formula & space group & case & theory & result \\
\hline
orthorhombic TiCaO3 & No. 62 & (001) slab, top layer 2 O, then O, from the bulk band edges & HSE06 hybrid DFT & valence band maximum below the vacuum level 7.2 eV \\
TiOBr & No. 59 & - & r2SCAN+U+rVV10 & vertical distance between the top and bottom atoms of a layer 5.61 Å; layer strain upon isolation from the bulk 0.0 %; interlayer d-spacing of the bulk 8.50 Å; shortest interlayer contact distance d_min 3.88 Å \\